First-principles data

At the GGA-PBEsol level, the Cd_{Zn} defect in ordered Mg0.8Zn0.2O (Immm) (1 of 5 replaced) shows a substitution energy of 1.37 eV.